Computed values

Ca4Nb6O19 [I23] / HSE06 / calculated band gap Eg 3.53 eV
NiTi2(PO4)3 [R-3c, No. 167] / r2SCAN+U / bulk modulus B0 146 GPa
Y2Cu2O5 [Pnma, No. 62] / r2SCAN+U / modulus of rigidity (G) 53 GPa / E 137 GPa
NdPt2B [P6_222, No. 180] / linear response in r2SCAN / electron-phonon coupling constant λ 0.23
Pd2Se3 [Pbcn, No. 60] / G0W0@r2SCAN / excited-electron lifetime at 2 eV from one-shot GW 2.6 fs / single-shot GW inelastic MFP of excited electrons at 2 eV 0.6 nm / single-shot GW inelastic MFP of excited electrons at 5 eV 1.1 nm / τh at 2 eV (G₀W₀) 5.8 fs / hot-hole inelastic mean free path λh at 2 eV from one-shot GW 1.1 nm
C54 TiGe2 [Fddd] / r2SCAN / modulus of rigidity (G) 92 GPa / E 220 GPa
La3Mg7In4 [Immm, No. 71], (121) facet / r2SCAN+rVV10 / γ_surf 1.05 J/m2
CdMnAl4S8 [P-4, No. 81] / r2SCAN+rVV10 / modulus of rigidity (G) 24 GPa / E 61 GPa
D019 Co3Pt, (10-10) facet / r2SCAN / work function Φ 4.96 eV
Na2WO4 [Fd-3m, No. 227] / HSE06 / calculated direct gap Eg^dir 6.76 eV
K2ZnO2 [Ibam, No. 72] / HSE06 / ΔHf -1.32 eV per atom
alpha-AgSbS2 [C2/c, No. 15] / HSE06 / calculated band gap Eg 1.99 eV; vs observed: band gap 1.7 eV (miargyrite)